Simulation summary

compound; case; method; remark; result
cyclo-CH(Si)CHCHCHCH adsorption structure on Ti5Si3(0001) with Si/Ti surface termination; -; rev-vdW-DF2; "the program warned about an electronic state; some starts fell apart, so it may be short-lived"; "minimum Si(ads)-Si(surf) bond distance 2.33 Å; shortest Si-Ti distance (adsorbate Si, surface Ti) 2.63 Å; shortest C-Ti distance (adsorbate C, surface Ti) 2.15 Å; shortest H-Ti distance (adsorbate H, surface Ti) 2.12 Å; r(Si–C) within the adsorbate 2.07 Å; longest C-C bond length in the adsorbate 1.50 Å"
initially bare Si0.5Ge0.5(100), with buckled dimers (p(2×2)), after adsorbing 0.8 HCl per nm²; 1.23 nm² cell; r2SCAN+rVV10; one random arrangement of the alloy; "q_H from Bader charge analysis, averaged over added H with 1 Ge in the first coordination shell -0.29 e; mean length of the H-Ge bonds formed by added H with Ge coordination number 1 1.534 Å"